Computed values

Calculations on NaBeAs (P63/mmc) with r²SCAN + spin-orbit coupling yield a undoped conductivity over relaxation time (900 K) of 0.00096 ×10¹⁸ per Ω m s.